Computed values

Ni<sub>3</sub>InTe<sub>2</sub> in I4/mmm; DFT-r2SCAN; lightness (L*) 78; CIE a* 0.00; CIE 1976 b* coordinate 1; C*<sub>ab</sub> 1
TaMnRuSi in F-43m; DFT-r2SCAN; lightness (L*) 79; CIE a* -1; CIE 1976 b* coordinate 0.00; C*<sub>ab</sub> 1
Ti<sub>2</sub>PtZn<sub>2</sub> in I4/mmm; DFT-r2SCAN; lightness (L*) 77; CIE a* 1; CIE 1976 b* coordinate 5; C*<sub>ab</sub> 5
Hf<sub>2</sub>RhCu in P4/mmm; DFT-r2SCAN; lightness (L*) 76; CIE a* -1; CIE 1976 b* coordinate 14; C*<sub>ab</sub> 14
TiVRh<sub>6</sub> in P4/mmm; DFT-r2SCAN; lightness (L*) 87; CIE a* 0.00; CIE 1976 b* coordinate -2; C*<sub>ab</sub> 2
CaPd in Pnma; DFT-r2SCAN; lightness (L*) 77; CIE a* 1; CIE 1976 b* coordinate 9; C*<sub>ab</sub> 9
AuGeTe3 in C2/m; r2SCAN+rVV10; lightness (L*) 70; CIE a* 4; CIE 1976 b* coordinate 4; C*<sub>ab</sub> 6
BaCo2GeP in I4mm; DFT-r2SCAN; lightness (L*) 70; CIE a* 5; CIE 1976 b* coordinate 9; C*<sub>ab</sub> 10
NdCo2Si2 in I4/mmm; DFT-r2SCAN; lightness (L*) 70; CIE a* -2; CIE 1976 b* coordinate 4; C*<sub>ab</sub> 4
Sc<sub>5</sub>MgZn<sub>3</sub> in P6<sub>3</sub>/mcm; DFT-r2SCAN; lightness (L*) 72; CIE a* 2; CIE 1976 b* coordinate -4; C*<sub>ab</sub> 4
Ti<sub>2</sub>TaBi in P4/mmm; DFT-r2SCAN; lightness (L*) 78; CIE a* -3; CIE 1976 b* coordinate 3; C*<sub>ab</sub> 4
Sr<sub>2</sub>MgPd<sub>3</sub>Al<sub>4</sub> in P-4m2; DFT-r2SCAN; lightness (L*) 88; CIE a* -3; CIE 1976 b* coordinate 13; C*<sub>ab</sub> 14
Ca2Au3Ga4Bi in P-4m2; DFT-r2SCAN; lightness (L*) 81; CIE a* 1; CIE 1976 b* coordinate 2; C*<sub>ab</sub> 2
MgZrPd<sub>4</sub>Zn<sub>2</sub> in P4/mmm; DFT-r2SCAN; lightness (L*) 71; CIE a* 4; CIE 1976 b* coordinate -3; C*<sub>ab</sub> 5
TiTaCrRu in P4mm; DFT-r2SCAN; lightness (L*) 79; CIE a* -1; CIE 1976 b* coordinate -3; C*<sub>ab</sub> 3
niobium(IV) oxide in I4<sub>1</sub>/amd; DFT-r2SCAN; lightness (L*) 81; CIE a* -1; CIE 1976 b* coordinate 43; C*<sub>ab</sub> 43